With GGA-PBE, we obtain for Ta2GaC MAX phase in P63/mmc a density of states within about 0.2 eV of the Fermi level of 0.392 states/eV per atom.